{"formula": "Na2NbF7", "sg": "#15", "xc": "r2SCAN", "Nb 4d orbital occupancy per atom": 2.1, "mean energy of the filled niobium 4d states measured from the valence band edge [eV]": -3.42, "F 2p orbital occupancy per atom": 5.6, "mean energy of the filled fluorine 2p states measured from the valence band edge [eV]": -1.60}
{"formula": "C2H9Cl2NNiO4", "sg": "#4", "xc": "r²SCAN+U+rVV10", "C 2p orbital occupancy per atom": 2.3, "mean energy of the filled carbon 2p states measured from the valence band edge [eV]": -5.59, "O 2p orbital occupancy per atom": 4.9, "mean energy of the filled oxygen 2p states measured from the valence band edge [eV]": -3.96, "Cl 3p orbital occupancy per atom": 5.6, "mean energy of the filled chlorine 3p states measured from the valence band edge [eV]": -1.44}
{"formula": "Sr5Si3", "sg": "#140", "xc": "r2SCAN", "Si 3p orbital occupancy per atom": 4.1, "occupied Si 3p band center relative to the Fermi level [eV]": -1.32}
{"formula": "LaRuZn", "sg": "#14", "xc": "r2SCAN", "Zn 3d orbital occupancy per atom": 9.9, "occupied Zn 3d band center relative to the Fermi level [eV]": -7.14}
{"formula": "Mn2Pd8Si", "sg": "#71", "xc": "r2SCAN", "Mn 3d orbital occupancy per atom": 5.4, "occupied Mn 3d band center relative to the Fermi level [eV]": -2.96, "Pd 4d orbital occupancy per atom": 9.4, "occupied Pd 4d band center relative to the Fermi level [eV]": -2.78, "Si 3p orbital occupancy per atom": 2.6, "occupied Si 3p band center relative to the Fermi level [eV]": -4.44}
{"formula": "BaPdCr2O8", "sg": "#147", "xc": "r2SCAN", "Ba 5p orbital occupancy per atom": 5.9, "mean energy of the filled barium 5p states measured from the valence band edge [eV]": -11.63, "Pd 4d orbital occupancy per atom": 8.2, "mean energy of the filled palladium 4d states measured from the valence band edge [eV]": -2.64, "Cr 3d orbital occupancy per atom": 3.9, "mean energy of the filled chromium 3d states measured from the valence band edge [eV]": -4.90}
{"formula": "La2AgAlSe5", "sg": "#36", "xc": "r²SCAN+rVV10", "Se 4p orbital occupancy per atom": 4.7, "mean energy of the filled selenium 4p states measured from the valence band edge [eV]": -2.44}
{"formula": "Ta4AuGaC2", "sg": "#187", "xc": "r2SCAN", "Ga 4p orbital occupancy per atom": 2.2, "occupied Ga 4p band center relative to the Fermi level [eV]": -3.55, "C 2p orbital occupancy per atom": 3.3, "occupied C 2p band center relative to the Fermi level [eV]": -5.36}
{"formula": "Ca2YTaO6", "sg": "#7", "xc": "r2SCAN", "Y 4d orbital occupancy per atom": 1.2, "mean energy of the filled yttrium 4d states measured from the valence band edge [eV]": -2.21, "Ta 5d orbital occupancy per atom": 2.3, "mean energy of the filled tantalum 5d states measured from the valence band edge [eV]": -3.18, "O 2p orbital occupancy per atom": 5.1, "mean energy of the filled oxygen 2p states measured from the valence band edge [eV]": -1.61}
{"formula": "Zr6MoTe2", "sg": "#189", "xc": "r2SCAN", "Zr 4d orbital occupancy per atom": 3.2, "occupied Zr 4d band center relative to the Fermi level [eV]": -1.88, "Mo 4d orbital occupancy per atom": 5.4, "occupied Mo 4d band center relative to the Fermi level [eV]": -2.03, "Te 5s orbital occupancy per atom": 1.6, "occupied Te 5s band center relative to the Fermi level [eV]": -13.16}
{"formula": "In5Bi", "sg": "#155", "xc": "r2SCAN", "Bi 6p orbital occupancy per atom": 3.0, "occupied Bi 6p band center relative to the Fermi level [eV]": -2.78}
{"formula": "La10C4I15", "sg": "#2", "xc": "r²SCAN+rVV10", "La 5d orbital occupancy per atom": 2.0, "La 4f orbital occupancy per atom": 0.2, "occupied La 4f band center relative to the Fermi level [eV]": -3.01, "C 2p orbital occupancy per atom": 3.0, "I 5p orbital occupancy per atom": 5.2, "occupied I 5p band center relative to the Fermi level [eV]": -4.33}
{"formula": "LaMg2Ni9", "sg": "#166", "xc": "r2SCAN", "La 5d orbital occupancy per atom": 2.7, "occupied La 5d band center relative to the Fermi level [eV]": -2.99, "La 4f orbital occupancy per atom": 0.3, "occupied La 4f band center relative to the Fermi level [eV]": -1.91, "Ni 3d orbital occupancy per atom": 8.9, "occupied Ni 3d band center relative to the Fermi level [eV]": -1.88}
{"formula": "C7H8N2O2", "sg": "#2", "xc": "r²SCAN+rVV10", "C 2p orbital occupancy per atom": 2.7, "mean energy of the filled carbon 2p states measured from the valence band edge [eV]": -5.58, "H 1s orbital occupancy per atom": 0.7, "mean energy of the filled hydrogen 1s states measured from the valence band edge [eV]": -6.66, "O 2p orbital occupancy per atom": 4.4, "mean energy of the filled oxygen 2p states measured from the valence band edge [eV]": -4.75}
{"formula": "HgCdTe2", "sg": "#62", "xc": "r²SCAN+rVV10", "Te 5p orbital occupancy per atom": 4.9, "mean energy of the filled tellurium 5p states measured from the valence band edge [eV]": -2.14}
{"formula": "Ca5CuZn4", "sg": "#123", "xc": "r2SCAN", "Cu 3d orbital occupancy per atom": 9.9, "occupied Cu 3d band center relative to the Fermi level [eV]": -2.74, "Zn 3d orbital occupancy per atom": 10, "occupied Zn 3d band center relative to the Fermi level [eV]": -7.17}
{"formula": "VPt2Al4", "sg": "#166", "xc": "r2SCAN", "V 3d orbital occupancy per atom": 4.0, "occupied V 3d band center relative to the Fermi level [eV]": -1.53, "Pt 5d orbital occupancy per atom": 9.0, "occupied Pt 5d band center relative to the Fermi level [eV]": -4.46, "Al 3p orbital occupancy per atom": 2.2, "occupied Al 3p band center relative to the Fermi level [eV]": -3.89}
{"formula": "AgCrS2", "sg": "#166", "xc": "r2SCAN", "Ag 4d orbital occupancy per atom": 9.8, "mean energy of the filled silver 4d states measured from the valence band edge [eV]": -3.77, "Cr 3d orbital occupancy per atom": 4.7, "mean energy of the filled chromium 3d states measured from the valence band edge [eV]": -2.16, "S 3p orbital occupancy per atom": 4.7, "mean energy of the filled sulfur 3p states measured from the valence band edge [eV]": -3.12}
{"formula": "Ba3BiRuIrO9", "sg": "#9", "xc": "r2SCAN", "Ba 5p orbital occupancy per atom": 5.9, "mean energy of the filled barium 5p states measured from the valence band edge [eV]": -12.21, "Bi 6s orbital occupancy per atom": 1.7, "mean energy of the filled bismuth 6s states measured from the valence band edge [eV]": -8.58, "Bi 6p orbital occupancy per atom": 1.2, "mean energy of the filled bismuth 6p states measured from the valence band edge [eV]": -5.35}
{"formula": "LaAu2Zn4", "sg": "P42/mnm", "xc": "r2SCAN", "La 5d orbital occupancy per atom": 2.6, "occupied La 5d band center relative to the Fermi level [eV]": -2.81, "La 4f orbital occupancy per atom": 0.2, "occupied La 4f band center relative to the Fermi level [eV]": -2.40, "Au 5d orbital occupancy per atom": 9.7, "occupied Au 5d band center relative to the Fermi level [eV]": -5.34}
{"formula": "KScIn2Cl6", "sg": "R-3", "xc": "r²SCAN+rVV10", "Cl 3p orbital occupancy per atom": 5.5, "mean energy of the filled chlorine 3p states measured from the valence band edge [eV]": -2.44}
{"formula": "Ca4MgAu", "sg": "#15", "xc": "r2SCAN", "Au 5d orbital occupancy per atom": 9.8, "occupied Au 5d band center relative to the Fermi level [eV]": -4.94}
{"formula": "Y2CoPdAl4", "sg": "Amm2", "xc": "r2SCAN", "Y 4d orbital occupancy per atom": 2.1, "occupied Y 4d band center relative to the Fermi level [eV]": -2.16, "Co 3d orbital occupancy per atom": 8.0, "occupied Co 3d band center relative to the Fermi level [eV]": -1.38, "Pd 4d orbital occupancy per atom": 9.3, "occupied Pd 4d band center relative to the Fermi level [eV]": -4.14}
{"formula": "Ca2Yb(BO3)2", "sg": "#12", "xc": "r2SCAN", "O 2p orbital occupancy per atom": 5.0, "occupied O 2p band center relative to the Fermi level [eV]": -7.02}
{"formula": "Sc6Ge2Te3Se", "sg": "#12", "xc": "r2SCAN", "Sc 3d orbital occupancy per atom": 1.8, "occupied Sc 3d band center relative to the Fermi level [eV]": -2.69, "Ge 4s orbital occupancy per atom": 1.4, "occupied Ge 4s band center relative to the Fermi level [eV]": -8.67, "Ge 4p orbital occupancy per atom": 3.5, "occupied Ge 4p band center relative to the Fermi level [eV]": -2.18}
{"formula": "RbCaSb", "sg": "P4/nmm", "xc": "r²SCAN+rVV10", "Rb 4p orbital occupancy per atom": 6.0, "mean energy of the filled rubidium 4p states measured from the valence band edge [eV]": -11.55, "Sb 5s orbital occupancy per atom": 1.8, "mean energy of the filled antimony 5s states measured from the valence band edge [eV]": -7.43, "Sb 5p orbital occupancy per atom": 4.9, "mean energy of the filled antimony 5p states measured from the valence band edge [eV]": -0.51}
{"formula": "hexagonal BN", "xc": "r²SCAN+rVV10", "B 2p orbital occupancy per atom": 1.3, "mean energy of the filled boron 2p states measured from the valence band edge [eV]": -4.24, "N 2p orbital occupancy per atom": 4.2, "mean energy of the filled nitrogen 2p states measured from the valence band edge [eV]": -4.20}
{"formula": "La2Mg15Ag2", "sg": "#166", "xc": "r2SCAN", "La 5d orbital occupancy per atom": 3.0, "occupied La 5d band center relative to the Fermi level [eV]": -1.18, "La 4f orbital occupancy per atom": 0.1, "occupied La 4f band center relative to the Fermi level [eV]": -0.85, "Ag 4d orbital occupancy per atom": 9.9, "occupied Ag 4d band center relative to the Fermi level [eV]": -4.69}
{"formula": "Y2ScZrBi4", "sg": "#10", "xc": "r²SCAN+rVV10", "Y 4d orbital occupancy per atom": 2.0, "Sc 3d orbital occupancy per atom": 1.8, "occupied Sc 3d band center relative to the Fermi level [eV]": -2.39, "Zr 4d orbital occupancy per atom": 2.9, "occupied Zr 4d band center relative to the Fermi level [eV]": -2.62, "Bi 6s orbital occupancy per atom": 1.6}
{"formula": "Zr5Fe4Ir", "sg": "P4/mmm", "xc": "r2SCAN", "Zr 4d orbital occupancy per atom": 3.1, "occupied Zr 4d band center relative to the Fermi level [eV]": -2.25, "Ir 5d orbital occupancy per atom": 8.0, "occupied Ir 5d band center relative to the Fermi level [eV]": -3.45, "Fe 3d orbital occupancy per atom": 6.8, "occupied Fe 3d band center relative to the Fermi level [eV]": -1.83}
{"formula": "CsAg2InBr6", "sg": "#146", "xc": "r²SCAN+rVV10", "Cs 5p orbital occupancy per atom": 6.0, "mean energy of the filled cesium 5p states measured from the valence band edge [eV]": -7.46, "Ag 4d orbital occupancy per atom": 9.9, "mean energy of the filled silver 4d states measured from the valence band edge [eV]": -2.37, "In 5s orbital occupancy per atom": 0.9, "mean energy of the filled indium 5s states measured from the valence band edge [eV]": -6.43}
{"formula": "ZrCoRhSn", "sg": "F-43m", "xc": "r2SCAN", "Sn 5s orbital occupancy per atom": 1.3, "occupied Sn 5s band center relative to the Fermi level [eV]": -8.86, "Sn 5p orbital occupancy per atom": 3.0, "occupied Sn 5p band center relative to the Fermi level [eV]": -3.95}